Bi₂Be₂O₅ (space group No. 15) / a fit to the RPA's screening (on r2SCAN's bands) / inverse screening length μ: 1.36 Å⁻¹
Sr₂Tl₅In (space group No. 38) / r²SCAN / net magnetization: 0.00 μB/atom